First-principles data

zinc-blende silicon carbide, Gd_Si, charge -1 by r2SCAN + T-matrix (remark: not checked against measurements; the defect's scattering is probably a little low; a charged defect's resonance can depend on the cell's size) → lowest-lying phonon scattering resonance frequency, phase-shift derived, sharp or broad 3.3 THz
carbon (space group No. 227), N_i, charge +1 by HSE06 (partly with r2SCAN force constants) + T-matrix (remark: not checked against measurements; from a small supercell, whose images affect the defect strongly) → lowest-lying phonon scattering resonance frequency, phase-shift derived, sharp or broad 8.6 THz
bixbyite In2O3 (space group Ia-3), interstitial Zn, charge +2 by HSE06 (partly with r2SCAN force constants) + T-matrix (remark: not checked against measurements; the defect's scattering is probably a little low; a charged defect's resonance can depend on the cell's size) → lowest-lying phonon scattering resonance frequency, phase-shift derived, sharp or broad 2.1 THz
aluminum nitride, Ti_Al, charge +1 by r2SCAN + T-matrix (remark: not checked against measurements; the defect's scattering is probably a little low; a charged defect's resonance can depend on the cell's size) → lowest-lying phonon scattering resonance frequency, phase-shift derived, sharp or broad 6.5 THz